crystal  symmetry  system  method  result
Cd5Se3Te2  R3m  -  hybrid DFT (HSE06)  cell parameter a 4.463 angstrom; c lattice constant 54.69 angstrom; volumetric mass density 5.566 g/cc; average nearest-neighbor distance 2.694 angstrom; smallest interatomic separation 2.654 angstrom
2H-WTe2  -  substitutional Mg on the W site (MgW), 1 in every 8 substituted  r2SCAN+rVV10  cell parameter a 3.556 angstrom; c lattice constant 14.42 angstrom; avg. dopant–NN distance (6 neighbors) 2.870 angstrom; ΔV_atom/V_atom 2.421 %
InS  Pnnm  substitutional Fe on the S site (FeS), 1 in every 16 substituted  hybrid DFT (HSE06)  cell parameter a 5.020 angstrom; cell length b 10.41 angstrom; c lattice constant 3.980 angstrom; avg. dopant–NN distance (3 neighbors) 2.566 angstrom; ΔV_atom/V_atom 1.790 %
YSc4AlN6  Cm  S substituting for N (next to 1 Al, 3 Sc and 2 Y), 1 in 12  DFT (r2SCAN)  cell parameter a 16.85 angstrom; cell length b 3.276 angstrom; c lattice constant 5.596 angstrom; avg. dopant–NN distance (6 neighbors) 2.466 angstrom; ΔV_atom/V_atom 4.987 %
Ru3CoAgAl5  Cm  -  DFT (r2SCAN)  cell parameter a 14.52 angstrom; cell length b 3.101 angstrom; c lattice constant 6.334 angstrom
Y3Mn2Ni7  C2/m  -  DFT (PBEsol)  cell parameter a 8.641 angstrom; cell length b 4.987 angstrom; c lattice constant 8.489 angstrom
YB4  P4/mbm  substitutional Ag on the Y site (AgY), 1 in every 8 substituted  DFT (r2SCAN)  cell parameter a 7.110 angstrom; c lattice constant 4.031 angstrom; avg. dopant–NN distance (18 neighbors) 2.933 angstrom; ΔV_atom/V_atom 0.534 %
Mg2Cd2S3Se  Cmmm  -  DFT (r2SCAN)  cell parameter a 7.647 angstrom; cell length b 10.84 angstrom; c lattice constant 3.822 angstrom